r2SCAN ΔSCF gives an O atom (of a hydroxyl; neighbours Zn at 1.94 Å (which has 5 O), In at 2.05 Å (6 O), In at 2.52 Å (6 O); H at 1.004 Å; 1.0 Å from the defect) at interstitial H (charge -1; as a hydroxyl; nearest metals Ga at 2.3 Å, Zn at 2.5 Å, In at 2.6 Å, Ga at 3.1 Å and In at 3.1 Å) in a-In–Ga–Zn–O with cation ratio In:Ga:Zn = 2:3:1 (remark: a learned potential made the glass; metals trap two of the electrons, and in HSE06 such forms are almost never as stable as charge +1; includes a lasting rearrangement of the glass; without the cell's charged background, about 0.2 eV higher per unit of positive charge) an O 1s binding energy relative to the average for oxygen in the defect-free film of 1.09 eV.

r²SCAN gives R3m-structured InGaZnO4 with 4.9×10²⁰ Si atoms per cubic centimeter in place of 4% of its Ga atoms (crystal with separate Ga and Zn layers, periodically repeated neutral dopants, lattice parameters fixed at the undoped r2SCAN values) (remark: not checked against measurements) a mean Δa/a0 (free cell) of -0.024 %, a relative change in lattice parameter c on relaxing the cell of -0.080 %, a basal-plane strain upon cell relaxation of 0.004 %, a (Δa/a)/N_dopant of -0.49 Å3 and a computed bandgap variation arising from impurity-induced lattice strain alone of 0.004 eV.

optB86b-vdW on r2SCAN geometries gives the point defect Mn_Ru in TiRu in Pm-3m (chemical-potential range limited by precipitation of the pure elements or by vacancies forming spontaneously, without other compounds as competing phases) (remark: not checked against measurements) a solution energy of Mn under Ru-rich conditions, relative to bulk Mn of 0.61 eV and a solution energy of Mn under Ti-rich conditions, relative to bulk Mn of -0.92 eV.

r2SCAN+rVV10 predicts that adsorbed O2 on β-Si3N4(10-10) with surface densities of 4.5 nm⁻² NH2 and 4.5 nm⁻² NH (not dissociated, surface concentration 0.76E14 cm-2) (remark: at best metastable, as a reacted form is lower in r2SCAN+rVV10) has a surface deformation energy of 0.00 eV, a deformation energy of the adsorbate of 0.00 eV, an interaction energy of the deformed adsorbate and surface of -0.17 eV, a nonlocal dispersion component of E_ads of -0.11 eV, an adsorption ΔZPE of 0.01 eV and a highest harmonic vibrational frequency of the adsorbate of 1620 cm^-1.

LAK on r2SCAN geometries gives a Ga atom (bonded to 4 O; to 5 O without the defect; 2.45 Å from the defect) at an O vacancy (charge +2; the missing O was bonded to 3 Ga and 1 Zn; nearest metals Ga at 2.4 Å, Ga at 2.4 Å, Ga at 2.5 Å, Zn at 2.7 Å and Zn at 3.0 Å) in amorphous Ga-Zn oxide (Ga:Zn = 2:1) (remark: such values missed their lab check; a learned potential made the glass; includes a lasting rearrangement of the glass) a ⁷¹Ga C_Q of 15.0 MHz.

PBE0-D3(BJ)/SMD//B3LYP-D4 gives the oxidative attack of H2O2 on the Ga–As bond of the Ga(OH)2(H2O)–AsH2 cluster model of GaAs in water (etchant 1 mol dm⁻³, 1 additional explicit solvent water, stepwise oxidation) (remark: this method missed its lab check; B3LYP-D4 and ωB97M-V disagree, so the saddle may be misplaced; the metal has fewer neighbors than in many solids, so may react far more easily than its film; the metal may hold too few waters; ωB97M-V's barriers on metals are below measured ones) a decadic logarithm of the Eyring–Polanyi rate per bond in s⁻¹ at 25 °C with etchant at 1 mol dm⁻³ of -4.4.

HSE06//r2SCAN+rVV10 gives a single Sb adatom on monolayer 1T-SnS2 (remark: the same calculation in r2SCAN+rVV10 missed its lab check on barriers; the program warned about an electronic state) an Ea for hopping along the fast-diffusion direction of 0.139 eV.

r2SCAN on HSE06 geometries predicts that Hf_Y-Hf_Y in C-type yttrium sesquioxide (charge -1, spin 1/2, on the Y site with 6 O at a mean 2.28 Å and the Y site with 6 O at a mean 2.28 Å, about C1 symmetry, nucleus: Y with 6 O at 2.22 to 2.40 Å, 3.8 Å from the atom with the most spin) has a Voronoi spin population of the atom of 0.143 electrons.

HSE06 predicts that La on C's site in C in Fd-3m (neutral, 1 unpaired electron) (remark: rough, as its electronic state depends on the k-points; the force constants are rough) has a La self-force constant along the softest principal axis of 31.8 eV/Å², an intermediate principal value of the onsite force-constant tensor Φii of the lanthanum atom of 31.8 eV/Å² and an on-site force constant of La along the stiffest direction of 61.9 eV/Å².

r2SCAN+rVV10//rev-vdW-DF2 predicts that the reaction Ru(dmpd)2* → Ru(dmpd)* + dmpd* on Ru(0001) precovered with 5.0 H per nm² (1.59 nm² cell, dmpd: 2,4-dimethylpentadienyl) (remark: the same calculation in rev-vdW-DF2 missed its lab check on clean surfaces' barriers; the barrier may be far too high, as the path may not begin at the reactant's lowest pose; the search may have missed a lower arrangement of the layer; DFT didn't follow the whole path; the saddle is mainly another motion than the bond's breaking) has an ETS − EIS, with the adsorbed reactant as initial state of 0.96 eV.

rev-vdW-DF2 gives CH3CHCH2(a) → CH3CHCH(a) + H(a) on Ti5Si3(0001)-Si/Ti (remark: the program warned about an electronic state) a stretched C-H bond length in the TS geometry (bond breaking) of 1.42 Å, an abs(ν_imag) at the TS, rigid slab of 847 cm^-1, a net Bader charge of the adsorbate at the transition state of -1.28 e and a zero-point vibrational energy correction to the forward reaction barrier of -0.15 eV.

RPBE on rescaled r2SCAN geometries gives a free-standing 0.67 nm thick (100) film of NbP in I41md (4 atomic layers, with 2.6 F atoms/nm² adsorbed in an ordered layer on the top face, 300 K, current along [001]) (remark: not checked against measurements) a conductance per unit width in the ballistic limit (Fermi energy shifted by -0.2 eV) of 1.16 G₀/nm, a conductance per unit width in the ballistic limit (Fermi energy shifted by -0.1 eV) of 1.79 G₀/nm, a conductance per unit width in the ballistic limit (Fermi energy shifted by +0.1 eV) of 2.00 G₀/nm and a conductance per unit width in the ballistic limit (Fermi energy shifted by +0.2 eV) of 1.49 G₀/nm.

r²SCAN predicts that an In atom (bonded to 5 O; 3.39 Å from the defect) at an O vacancy holding two H (charge 0; as two H on metals; the missing O was bonded to 3 In and 1 Ga; nearest metals Ga at 2.1 Å, In at 2.2 Å, In at 2.2 Å, In at 2.3 Å and In at 3.6 Å) in amorphous indium-gallium oxide (3:1 In:Ga) (remark: not checked against measurements; a learned potential made the glass; with the core hole its sign may differ) has an initial-state In 1s core-level binding energy shift relative to the In average in the defect-free film of -0.41 eV and a defect-induced initial-state shift in the In 1s binding energy of the same atom of -0.04 eV.

rev-vdW-DF2 predicts that Mo((CH3)3CN)2(N(CH3)2) adsorbed on Si-terminated Mo5Si3(110) has a d_min(Mo–Si), adsorbate Mo to surface Si of 2.44 Å, a shortest Mo-Mo bond length at the adsorbate/surface interface of 3.03 Å, a d_min(N–Mo), adsorbate N to surface Mo of 2.10 Å, a d_min(N–Si), adsorbate N to surface Si of 1.88 Å, a maximum C–C bond distance in the adsorbate of 1.54 Å and a maximum Mo-N bond length within the adsorbate of 2.35 Å.

transition-state theory on RPBE with PBEsol's prefactor predicts that a single Zr adatom at a B step (with a triangular microfacet) of Pd(111) (remark: the same calculation in r2SCAN+rVV10 missed its lab check on barriers; the search for paths was incomplete; the adatom is metastable, as it's lower once it enters or rearranges the surface; a saddle lies slightly off the traced path; the slab's magnetism may be an artefact) has a downhill hop rate across the step edge, per path, 25 °C of 4.5e-09 s⁻¹, a downhill hop rate across the step edge, per path, 100 °C of 5.9e-05 s⁻¹, a downhill hop rate across the step edge, per path, 250 °C of 2.9 s⁻¹ and a downhill hop rate across the step edge, per path, 400 °C of 1200 s⁻¹.

optB88-vdW//rev-vdW-DF2 gives SiH3N(CH3)2(a) → N(CH3)2(a) + SiH3(a) on the molybdenum (111) surface (remark: the same calculation in rev-vdW-DF2 missed its lab check; it probably has a faster way to split; no saddle was found on the path) an energy of the highest point on the proposed path relative to the adsorbed reactant of 0.42 eV and a top of the proposed energy profile, with the gas-phase reactant as the zero of energy of -1.82 eV.

rev-vdW-DF2 gives the reaction Rh(MeCp)(chd)* → Rh(cyclo[C(CH2)CHCHCHCH])(chd)* + H* on Rh(111) precovered with 10.2 H per nm² (1.57 nm² cell, chd: 1,3-cyclohexadiene) (remark: this method missed its lab check on clean surfaces' barriers; any barrier to entering the layer is left out) a saddle-point energy with respect to the gaseous reactant of -0.79 eV.

rev-vdW-DF2//r2SCAN+rVV10 predicts that the etch step *Al + *OH + HCl(g) + H2O(g) → *Al-Cl + H2O(g) + H2O(g) (HCl turning OH into H2O, with H2O as the proton's relay) on AlN(0001), with OH on three in four of the top Al atoms and H2O on the rest (1.00 nm² cell) (remark: not checked against measurements; a higher saddle may lie on the way; a lower path may exist; other bonds change too; the polar slab has an unscreened field; the saddle covers only a later part of the step; the surface is metastable, as it has a lower form) has an activation energy Ea referenced to the path's starting point of 0.60 eV and a ΔE‡ measured from the separated reactants of -0.80 eV.

BEEF-vdW on rev-vdW-DF2 geometries predicts that an ordered monolayer of the thiol C4H10S (R-SH → RS* + ½ H2, R = butyl) on adsorbate-free β-phase Mo2N(001) (remark: not checked against measurements; r2SCAN+rVV10's magnetism here may be an artefact; the uncoated surface has a lower, rebuilt form; a small difference, which magnifies errors) has a differential reaction energy per molecule from 3.69 to 5.54 molecules/nm² (negative = favorable) of -1.6 eV.

PBEsol ΔSCF on r2SCAN+rVV10 geometries gives an N atom (in C16H41HfN4; bonded to H, 2 C and Hf) of reacted Hf(NEt2)4 (turned into C16H41HfN4 (with H from the slab, on O)) on Si(100)-2×1 surface saturated with H–Si–Si–OH dimers, all oriented the same way within a row (surface coverage 0.42 nm⁻²) (remark: not checked against measurements; the surface is metastable, as it has a lower form; other products may be lower) a ΔEB(N 1s) vs. N bonded to 2 C and Hf in gas-phase Hf[N(C2H5)2]4 of 1.42 eV.

LDA predicts that orthorhombic antipolar Hf0.5Zr0.5O2 (space group No. 61, Pbca) containing scandium on 12.5% and molybdenum on 6.25% of its cation sites (zero external stress, random alloy modelled by one Hf13Zr13Sc4Mo2O64 SQS) (remark: not checked against measurements) has a relative energy (polar Pca2_1 phase = 0) of -8.0 meV per formula unit.

rev-vdW-DF2 with HSE06 band edges predicts that Re on Ta's site in Ta3N5 in Cmcm (on the 8f site with 6 N neighbours at a mean 2.09 Å, with the pure elements as reservoirs) (remark: not checked against measurements) has an E_form (EF at midgap) of 3.45 eV and a thermodynamically stable charge state at EF = E_VBM + Eg/2 of 2 e.

HSE06 gives Zr_Hf-In_Hf in monoclinic hafnium(IV) oxide in P21/c (charge 0, spin 1/2, about C1 symmetry, nucleus: Zr with 7 O at 2.02 to 2.27 Å, part of the defect, 3.87 Å from the atom with the most spin) (remark: the isotropic part is numerically unsure by about 3 MHz; the isotropic part lacks core polarization) a smallest-magnitude principal value of the ⁹¹Zr hyperfine tensor of 0.23 MHz, a zirconium-91 principal hyperfine coupling (intermediate in magnitude) of 0.44 MHz and a ⁹¹Zr hyperfine interaction tensor eigenvalue of greatest magnitude of 0.50 MHz.

harmonic transition-state theory on RPBE//rev-vdW-DF2 gives the elementary step *Al(N(CH3)2)(acac) → *Al(N(CH3)2) + *acac on the Al/Ru termination of RuAl(110) (acac: acetylacetonate) (remark: DFT didn't follow the whole path) a lg(k_fwd/s⁻¹) at 200 °C of -2.5, a lg(k_fwd/s⁻¹) at 300 °C of 0.1, a lg(k_fwd/s⁻¹) at 400 °C of 2.0 and a log10 of the reverse reaction rate per site in s⁻¹ at unit coverages and 300 °C of 8.3.